Q: What does r²SCAN give for CuSc2B4O10 (P21/c)?
A: The mean on site force constant (Cu) is 241 N/m, the mean on site force constant (Sc) is 228 N/m, the mean on site force constant (B) is 490 N/m and the mean on site force constant (O) is 359 N/m.